Calculated properties

Compound  System  Functional  Remark  Wave number (harmonic) [cm^-1]  ω_harm (D in place of H) [cm^-1]
α-cristobalite SiO2(101) with 4.9 single silanols per nm²  band of the twist of SiH2 bonded to N and O (one mode per cell) at the reacting site after the step O-SiMe3* + SiH2(NEt2)2 → O-SiH2(NEt2)* + SiMe3(NEt2) (earlier: SiMe3(NMe2) binds at O-H and loses NMe2 as HNMe2), 1.6 nm² cell  r²SCAN+rVV10  such values missed their lab check in r2SCAN+rVV10; the product may have lower forms  771  563